First-principles data

[HSE06] rhombohedral K7SrBi2B15O30 (R32): calculated band gap = 4.8 eV
[r2SCAN] CuCoOS (P21/m): calculated band gap = 0.0 eV
[HSE06] NiSn2Te2F2 (P-4m2): calculated band gap = 0.0 eV
[HSE06] monoclinic Rb3K2NaBr6 (C2/m): calculated band gap = 5.5 eV